Simulation summary

* Mn2Sn3O8 (space group C2/m): r²SCAN+U average Bader charge of Mn 1.55 e, average Bader charge of Sn 2.52 e, average Bader charge of O -1.33 e
* monoclinic V10Fe (space group C2/m): r2SCAN meta-GGA average Bader charge of V 0.12 e, average Bader charge of Fe -1.24 e
* tetragonal ordered Hf2.5Ti0.5In (space group I4/mmm): r2SCAN meta-GGA average Bader charge of Hf 0.18 e, average Bader charge of Ti 0.75 e, average Bader charge of In -0.83 e
* hexagonal Ba2Mg12Ag7 (space group P-6): r2SCAN meta-GGA average Bader charge of Ba 1.14 e, average Bader charge of Mg 1.32 e, average Bader charge of Ag -2.59 e